- Mo2WS4Te2 (space group Cm), 2D slab, 2 ML: r2SCAN+rVV10 E_vac − E_VBM 5.21 eV
- (010) Al2NP surface (space group Cm), film thickness 3.5 Å: DFT-LDA E_vac − E_VBM 6.10 eV
- Ca3InN3 (space group P63/m), (0001) surface, 12.5 Å film: DFT (PBEsol) E_vac − E_VBM 4.01 eV
- (100) ZnCaBaP2 surface (space group Cmc21), film thickness 8.3 Å: HSE12s+SOC E_vac − E_VBM 3.74 eV
- YScCSe (space group R3m), (11-20) surface, 3.6 Å film: DFT (PBEsol) E_vac − E_VBM 3.70 eV
- (010) ZnBe2Se3 surface (space group Cc), film thickness 16.9 Å: optB86b-vdW E_vac − E_VBM 5.89 eV
- β-TeI (space group C2/m), 2D slab, 2 ML: vdW-DF3-opt1 E_vac − E_VBM 5.91 eV
- (010) VTiO4 surface (space group Imm2), film thickness 5.6 Å: r2SCAN meta-GGA E_vac − E_VBM 4.83 eV
- (100) AlCsTe2 surface (space group I4/mcm), film thickness 13.5 Å: DFT (PBEsol) E_vac − E_VBM 5.24 eV
- ThNI (space group P4/nmm), 2D slab, 3 ML: rVV10 E_vac − E_VBM 6.03 eV
- (100) Si2GeSn surface (space group Ama2), film thickness: 12.1 Å, termination: H: HLE17 E_vac − E_VBM 5.80 eV
- (100) AlGaAsSb surface (space group Pmm2), film thickness 10.5 Å: r2SCAN meta-GGA E_vac − E_VBM 4.90 eV